Relaxed structures from a DFT study of P on C's site at the Si core of the 90° Shockley partial in SiC (F-43m)

They can include metastable forms and reference structures, such as a clean host or a free molecule. Learned potentials proposed many of the starting structures, and made any amorphous part.

The defect in the dipole's cell (C287PSi288, charge +1), relaxed in r2SCAN:
576
Lattice="15.0888 -15.1411 0.0158 16.9147 15.1411 -0.0209 0 0 12.3218" pbc="T T T"
C 12.054 -10.417 0.01
Si 13.835 -9.782 0.009
C 8.444 -7.883 0.017
C 13.824 -7.888 0.007
Si 15.607 -7.257 0.006
C 15.645 -5.365 0.006
C 20.926 -5.379 0.006
Si 22.698 -4.781 0.022
Si 6.602 -4.695 0.011
Si 17.432 -4.735 0.003
C 22.752 -2.898 0.024
C 27.845 -2.916 0.007
C 6.527 -2.801 0.005
C 12.196 -2.838 0.003
C 17.539 -2.845 0.001
Si 2.874 -2.194 0.011
Si 14.037 -2.208 0.004
C 2.611 -0.308 0.032
C 14.296 -0.316 0.006
Si 0.806 0.321 0.004
Si 6.032 0.364 0.013
C 16.292 2.214 -0.002
C 27.267 2.157 0.005
Si 18.097 2.846 -0.005
Si 29.042 2.828 -0.007
Si 13.071 2.971 0
C 18.161 4.737 0.001
C 23.551 4.683 0.029
C 12.895 4.805 0.005
Si 25.353 5.33 0.005
Si 14.662 5.411 0.002
Si 19.958 5.358 0.005
C 9.338 7.246 -0.003
C 14.647 7.274 0.006
C 19.97 7.256 0.002
Si 11.103 7.857 0.019
Si 16.412 7.9 0
Si 21.76 7.889 0.007
C 11.081 9.716 0.047
C 16.367 9.781 -0.004
C 21.733 9.792 -0.004
Si 12.827 10.358 0.006
Si 18.131 10.413 -0.007
C 18.031 12.3 -0.015
Si 14.47 12.908 -0.018
Si 23.548 2.757 0.065
Si 24.523 -2.321 0.17
Si 10.878 0.201 0.152
C 25.057 -0.499 0.606
Si 8.782 0.479 1.183
C 26.591 -0.493 1.316
C 13.05 -12.937 1.546
Si 14.81 -12.297 1.55
C 14.737 -10.409 1.548
C 20.025 -10.365 1.53
Si 16.502 -9.772 1.547
C 11.131 -7.89 1.547
C 16.49 -7.886 1.545
C 21.773 -7.879 1.537
Si 12.931 -7.262 1.548
Si 18.259 -7.25 1.543
C 12.969 -5.361 1.549
C 18.292 -5.368 1.543
C 7.551 -5.298 1.548
Si 20.066 -4.751 1.545
Si 9.368 -4.671 1.51
Si 14.773 -4.735 1.547
C 20.15 -2.868 1.539
C 14.88 -2.84 1.55
C 9.412 -2.738 1.456
Si 16.699 -2.206 1.54
C 22.173 -0.38 1.489
C 16.939 -0.318 1.528
Si 18.768 0.312 1.499
Si 30.171 0.311 1.511
C 3.252 2.229 1.532
C 18.969 2.201 1.53
C 8.409 2.301 1.485
Si 20.804 2.807 1.534
Si 4.967 2.907 1.516
C 15.507 4.741 1.544
C 20.851 4.711 1.543
C 26.245 4.665 1.539
Si 6.687 5.407 1.509
Si 17.289 5.374 1.543
C 17.296 7.263 1.541
C 22.67 7.253 1.549
Si 13.751 7.881 1.549
Si 19.077 7.894 1.541
C 13.714 9.753 1.549
C 19.043 9.789 1.536
Si 15.464 10.398 1.537
Si 20.823 10.432 1.535
C 15.37 12.281 1.524
Si 17.109 12.931 1.523
C 16.885 14.821 1.518
Si 11.132 -9.807 1.552
Si 23.541 -7.284 1.55
Si 7.547 -7.233 1.559
C 23.54 -5.441 1.558
Si 25.291 -4.834 1.625
C 3.826 -2.812 1.555
Si 21.925 -2.269 1.553
Si 26.965 -2.328 1.555
Si 11.348 -2.207 1.554
Si 5.609 -2.144 1.569
C 11.777 -0.355 1.637
C 5.332 -0.255 1.613
Si 3.472 0.344 1.563
Si 13.515 0.316 1.566
C 13.697 2.217 1.569
Si 26.27 2.726 1.552
Si 15.474 2.853 1.561
C 10.204 4.833 1.561
Si 22.659 5.329 1.568
Si 11.994 5.391 1.555
C 11.988 7.247 1.557
C 25.263 -2.993 1.715
C 24.386 2.108 1.656
Si 10.087 3.017 1.728
Si 23.922 0.234 1.869
C 9.083 -0.282 2.904
Si 8.595 -2.116 3.029
C 29.277 -0.337 3.011
Si 21.344 0.271 3.019
Si 27.401 0.265 2.963
Si 7.537 2.947 3.036
C 7.571 4.804 3.045
C 15.71 -12.928 3.088
Si 17.456 -12.286 3.092
C 12.05 -10.424 3.088
C 17.391 -10.403 3.086
Si 13.833 -9.787 3.087
Si 19.142 -9.758 3.08
C 8.443 -7.885 3.096
C 13.824 -7.892 3.086
C 19.129 -7.887 3.082
Si 15.607 -7.259 3.085
Si 20.89 -7.269 3.08
Si 10.238 -7.238 3.085
C 15.647 -5.369 3.085
C 20.902 -5.414 3.084
C 10.259 -5.308 3.073
Si 22.667 -4.84 3.092
Si 12.087 -4.726 3.095
Si 17.432 -4.736 3.083
Si 6.652 -4.64 3.095
C 22.675 -3.016 3.089
C 27.848 -2.902 3.103
C 12.176 -2.834 3.114
C 17.536 -2.848 3.08
C 6.647 -2.669 3.093
Si 2.865 -2.198 3.089
Si 14.031 -2.201 3.097
Si 19.327 -2.222 3.077
C 2.62 -0.307 3.087
C 14.304 -0.312 3.118
C 19.549 -0.334 3.057
Si 0.818 0.322 3.07
Si 10.857 0.328 3.111
Si 16.116 0.321 3.091
C 11.018 2.229 3.108
C 16.31 2.21 3.091
C 21.663 2.158 3.096
C 27.243 2.162 3.064
C 5.796 2.352 3.075
Si 18.107 2.843 3.08
Si 29.031 2.817 3.06
Si 12.801 2.861 3.088
C 12.848 4.736 3.086
C 18.167 4.737 3.08
C 23.548 4.682 3.129
Si 25.354 5.326 3.087
Si 9.324 5.434 3.096
Si 14.626 5.367 3.085
Si 19.964 5.361 3.083
C 14.63 7.246 3.085
C 9.33 7.273 3.09
C 19.98 7.266 3.08
Si 11.106 7.856 3.105
Si 16.4 7.885 3.081
Si 21.775 7.906 3.085
C 11.09 9.704 3.13
C 16.36 9.771 3.077
C 21.764 9.83 3.076
Si 12.827 10.362 3.095
Si 18.125 10.407 3.074
C 18.025 12.296 3.064
Si 14.465 12.917 3.056
Si 6 0.502 3.217
Si 23.537 2.758 3.186
Si 24.357 -2.345 3.267
C 23.846 -0.512 3.731
Si 8.094 0.511 4.256
C 22.306 -0.499 4.405
C 26.734 -0.38 4.548
C 13.035 -12.94 4.622
Si 14.803 -12.303 4.627
C 14.732 -10.413 4.628
C 20.02 -10.361 4.631
Si 11.15 -9.785 4.63
Si 16.498 -9.775 4.626
C 11.142 -7.877 4.624
C 16.487 -7.889 4.625
C 21.772 -7.875 4.621
Si 12.938 -7.259 4.627
Si 18.255 -7.254 4.622
Si 23.538 -7.268 4.642
Si 7.546 -7.234 4.637
C 12.977 -5.365 4.627
C 18.287 -5.375 4.623
C 23.54 -5.419 4.647
C 7.551 -5.302 4.633
Si 20.059 -4.764 4.622
Si 9.366 -4.671 4.625
Si 14.778 -4.737 4.626
C 20.136 -2.891 4.62
C 3.806 -2.832 4.623
C 14.891 -2.846 4.627
C 9.404 -2.739 4.623
Si 21.907 -2.325 4.611
Si 26.96 -2.271 4.632
Si 16.704 -2.208 4.623
Si 5.572 -2.147 4.629
C 16.945 -0.321 4.624
Si 3.41 0.334 4.647
Si 18.749 0.315 4.604
Si 30.15 0.308 4.57
C 3.241 2.228 4.623
C 13.644 2.219 4.623
C 18.96 2.205 4.621
C 8.43 2.324 4.553
Si 15.435 2.847 4.621
Si 20.785 2.821 4.623
Si 26.34 2.806 4.637
Si 4.958 2.913 4.624
Si 10.187 2.905 4.629
C 15.496 4.735 4.622
C 20.844 4.721 4.628
C 26.28 4.71 4.622
C 10.21 4.772 4.612
Si 22.652 5.341 4.65
Si 6.685 5.408 4.596
Si 11.982 5.376 4.63
Si 17.281 5.367 4.62
C 11.985 7.238 4.639
C 17.291 7.256 4.62
C 22.666 7.259 4.631
Si 13.748 7.87 4.628
Si 19.073 7.887 4.62
C 13.716 9.742 4.628
C 19.037 9.78 4.614
Si 15.462 10.397 4.616
Si 20.815 10.421 4.614
C 15.369 12.285 4.602
Si 17.109 12.931 4.602
C 16.886 14.823 4.583
Si 25.299 -4.821 4.685
C 25.277 -2.972 4.74
Si 11.298 -2.169 4.659
C 5.158 -0.283 4.682
C 11.578 -0.28 4.703
Si 13.442 0.335 4.651
C 24.559 2.142 4.741
Si 24.99 0.26 4.954
C 7.82 -0.284 5.962
Si 21.518 0.261 6.049
Si 8.318 -2.142 6.095
C 19.639 -0.339 6.103
C 29.36 -0.34 6.126
Si 27.567 0.264 6.081
C 21.697 2.159 6.138
C 5.862 2.258 6.143
Si 7.571 2.94 6.099
C 7.57 4.796 6.126
Si 9.334 5.398 6.146
C 18.029 12.297 6.146
Si 14.47 12.908 6.143
C 15.7 -12.929 6.17
Si 17.444 -12.285 6.171
C 12.054 -10.417 6.171
C 17.388 -10.398 6.167
Si 13.836 -9.784 6.17
Si 19.137 -9.738 6.161
C 8.445 -7.882 6.178
C 13.826 -7.891 6.168
C 19.132 -7.867 6.163
Si 15.608 -7.258 6.167
Si 10.243 -7.245 6.165
Si 20.898 -7.247 6.16
C 15.647 -5.367 6.167
C 20.925 -5.376 6.166
C 10.274 -5.331 6.152
Si 22.696 -4.776 6.183
Si 6.601 -4.697 6.172
Si 12.094 -4.726 6.163
Si 17.433 -4.736 6.164
C 22.751 -2.894 6.185
C 27.845 -2.916 6.168
C 6.524 -2.804 6.167
C 12.2 -2.833 6.163
C 17.542 -2.847 6.162
Si 2.872 -2.197 6.172
Si 14.038 -2.204 6.165
Si 19.34 -2.22 6.153
C 2.61 -0.31 6.192
C 14.298 -0.317 6.166
Si 0.805 0.32 6.164
Si 16.1 0.32 6.153
Si 6.041 0.361 6.177
C 16.286 2.21 6.159
C 27.267 2.157 6.166
C 11.077 2.341 6.151
Si 18.09 2.844 6.156
Si 23.549 2.757 6.226
Si 29.042 2.827 6.154
Si 12.831 2.899 6.161
C 18.157 4.734 6.162
C 23.552 4.683 6.19
C 12.868 4.764 6.166
Si 25.354 5.33 6.166
Si 14.633 5.38 6.163
Si 19.955 5.356 6.166
C 9.335 7.25 6.157
C 14.636 7.255 6.167
C 19.968 7.254 6.163
Si 11.101 7.857 6.18
Si 16.402 7.889 6.161
Si 21.758 7.888 6.168
C 11.08 9.717 6.208
C 16.363 9.774 6.157
C 21.732 9.79 6.157
Si 12.827 10.357 6.166
Si 18.127 10.409 6.154
Si 24.523 -2.32 6.331
Si 10.914 0.494 6.304
C 25.057 -0.498 6.767
Si 8.806 0.507 7.323
C 26.591 -0.493 7.477
C 9.411 -2.734 7.611
C 8.438 2.323 7.618
C 13.049 -12.937 7.708
Si 14.809 -12.298 7.711
C 14.736 -10.409 7.71
C 20.021 -10.364 7.688
Si 11.132 -9.808 7.713
Si 16.501 -9.772 7.708
C 11.132 -7.89 7.708
C 16.49 -7.886 7.707
C 21.77 -7.874 7.695
Si 12.932 -7.264 7.707
Si 23.537 -7.277 7.704
Si 7.547 -7.232 7.72
Si 18.258 -7.249 7.705
C 12.972 -5.364 7.705
C 18.292 -5.369 7.705
C 23.538 -5.435 7.717
C 7.551 -5.297 7.708
Si 20.065 -4.751 7.707
Si 9.369 -4.666 7.669
Si 14.775 -4.736 7.706
C 20.15 -2.868 7.702
C 3.823 -2.814 7.716
C 14.884 -2.841 7.708
Si 21.925 -2.268 7.715
Si 26.965 -2.327 7.716
Si 11.341 -2.165 7.685
Si 16.701 -2.207 7.7
Si 5.606 -2.146 7.727
C 22.173 -0.379 7.651
C 16.942 -0.32 7.686
Si 3.47 0.343 7.722
Si 13.505 0.323 7.72
Si 18.769 0.311 7.658
Si 30.171 0.311 7.672
C 3.246 2.228 7.69
C 13.654 2.217 7.7
C 18.973 2.199 7.686
Si 26.27 2.726 7.713
Si 20.805 2.806 7.693
Si 4.96 2.907 7.669
Si 15.436 2.85 7.698
Si 10.191 2.951 7.65
C 15.499 4.737 7.702
C 20.851 4.711 7.703
C 26.245 4.665 7.7
C 10.214 4.8 7.693
Si 22.659 5.329 7.728
Si 6.682 5.414 7.661
Si 11.988 5.386 7.701
Si 17.281 5.37 7.701
C 11.987 7.245 7.717
C 17.292 7.26 7.702
C 22.67 7.253 7.71
Si 13.749 7.876 7.707
Si 19.074 7.892 7.701
C 13.713 9.75 7.71
C 19.041 9.787 7.697
Si 15.463 10.396 7.697
Si 20.821 10.43 7.696
C 15.37 12.28 7.685
Si 17.108 12.93 7.684
C 16.884 14.82 7.679
Si 25.29 -4.833 7.785
C 5.327 -0.259 7.77
C 11.76 -0.308 7.751
C 24.387 2.108 7.818
C 25.262 -2.992 7.876
Si 23.922 0.234 8.031
C 9.083 -0.275 9.052
Si 27.402 0.265 9.124
Si 7.529 2.959 9.144
C 15.71 -12.928 9.249
C 12.05 -10.424 9.25
C 17.391 -10.403 9.247
Si 13.833 -9.787 9.249
Si 19.142 -9.758 9.24
C 13.824 -7.892 9.247
C 19.129 -7.887 9.243
Si 15.607 -7.259 9.246
Si 20.89 -7.269 9.24
Si 10.238 -7.237 9.245
C 15.647 -5.368 9.246
C 20.902 -5.414 9.246
C 10.259 -5.307 9.231
Si 12.087 -4.724 9.242
Si 17.432 -4.736 9.245
C 12.175 -2.831 9.244
C 17.536 -2.848 9.242
Si 2.865 -2.198 9.249
Si 14.031 -2.201 9.248
Si 19.327 -2.222 9.239
Si 8.595 -2.11 9.18
C 2.618 -0.307 9.247
C 19.549 -0.334 9.218
C 29.277 -0.337 9.172
Si 0.817 0.322 9.23
Si 10.855 0.328 9.243
Si 16.116 0.321 9.243
Si 21.344 0.271 9.18
C 11.015 2.231 9.169
C 16.311 2.21 9.226
C 27.243 2.163 9.226
C 5.792 2.35 9.218
Si 18.107 2.843 9.228
Si 29.031 2.817 9.222
Si 12.8 2.861 9.226
C 12.848 4.736 9.242
C 18.167 4.737 9.237
C 7.567 4.812 9.193
Si 25.354 5.326 9.247
Si 9.322 5.436 9.208
Si 14.626 5.367 9.24
Si 19.964 5.361 9.242
C 14.63 7.246 9.246
C 9.331 7.274 9.234
C 19.98 7.266 9.24
Si 16.4 7.885 9.241
Si 21.775 7.906 9.246
C 16.36 9.771 9.237
C 21.764 9.83 9.236
Si 18.125 10.407 9.234
C 18.025 12.295 9.225
Si 14.465 12.918 9.217
Si 17.455 -12.286 9.252
C 8.443 -7.885 9.257
Si 22.667 -4.84 9.253
Si 6.653 -4.639 9.254
C 22.675 -3.016 9.251
C 27.848 -2.902 9.263
C 6.647 -2.667 9.252
C 14.303 -0.313 9.269
C 21.663 2.158 9.257
Si 23.537 2.758 9.347
C 23.549 4.682 9.29
Si 11.106 7.856 9.26
C 11.09 9.704 9.29
Si 12.827 10.362 9.254
Si 24.357 -2.345 9.429
Si 5.993 0.5 9.368
C 23.846 -0.512 9.893
Si 8.083 0.511 10.395
Si 10.067 2.982 10.544
C 22.306 -0.5 10.566
C 26.734 -0.38 10.709
Si 30.151 0.308 10.731
C 8.376 2.334 10.676
C 10.2 4.807 10.744
C 16.887 14.823 10.745
C 13.036 -12.94 10.783
Si 14.804 -12.303 10.788
C 14.733 -10.412 10.79
C 20.024 -10.362 10.79
Si 11.15 -9.784 10.79
Si 16.5 -9.775 10.788
C 11.141 -7.876 10.784
C 16.487 -7.889 10.787
C 21.775 -7.877 10.782
Si 12.937 -7.257 10.786
Si 18.256 -7.254 10.784
Si 23.541 -7.274 10.797
Si 7.545 -7.234 10.798
C 12.974 -5.36 10.782
C 18.287 -5.375 10.785
C 23.542 -5.424 10.806
C 7.55 -5.302 10.794
Si 20.059 -4.764 10.784
Si 25.3 -4.822 10.845
Si 9.365 -4.673 10.783
Si 14.777 -4.736 10.785
C 20.136 -2.891 10.782
C 3.807 -2.831 10.784
C 14.887 -2.844 10.785
C 9.405 -2.739 10.777
Si 21.907 -2.326 10.773
Si 26.96 -2.271 10.793
Si 11.306 -2.203 10.789
Si 16.701 -2.206 10.782
Si 5.572 -2.145 10.788
C 5.153 -0.282 10.839
C 11.596 -0.327 10.824
C 16.942 -0.318 10.782
Si 3.408 0.335 10.806
Si 13.454 0.327 10.805
Si 18.748 0.316 10.764
C 3.245 2.229 10.782
C 13.688 2.218 10.753
C 18.957 2.206 10.777
Si 15.472 2.849 10.757
Si 20.784 2.821 10.782
Si 26.34 2.806 10.798
Si 4.963 2.912 10.778
C 15.505 4.739 10.78
C 20.844 4.722 10.788
C 26.28 4.71 10.783
Si 22.652 5.341 10.81
Si 6.689 5.406 10.751
Si 11.989 5.381 10.775
Si 17.289 5.371 10.778
C 11.987 7.24 10.798
C 17.294 7.259 10.78
C 22.667 7.26 10.791
Si 13.751 7.875 10.786
Si 19.076 7.89 10.78
C 13.716 9.745 10.788
C 19.039 9.782 10.774
Si 15.464 10.399 10.776
Si 20.816 10.422 10.774
C 15.369 12.287 10.763
Si 17.109 12.932 10.763
C 25.278 -2.973 10.901
C 24.559 2.142 10.902
Si 24.99 0.26 11.115
C 7.81 -0.272 12.116
Si 21.517 0.262 12.21
Si 27.567 0.263 12.243
C 15.704 -12.928 12.331
Si 17.449 -12.285 12.332
C 17.391 -10.398 12.329
Si 19.141 -9.74 12.323
C 19.135 -7.869 12.324
Si 20.902 -7.251 12.322
Si 10.242 -7.246 12.326
C 10.273 -5.333 12.312
Si 12.093 -4.732 12.324
Si 19.338 -2.22 12.314
Si 8.321 -2.141 12.253
C 19.636 -0.337 12.264
C 29.36 -0.34 12.287
Si 16.103 0.323 12.315
C 21.694 2.159 12.299
C 5.863 2.259 12.304
P 11.07 2.307 12.303
Si 7.569 2.94 12.261
C 7.573 4.791 12.289
Si 9.329 5.398 12.308
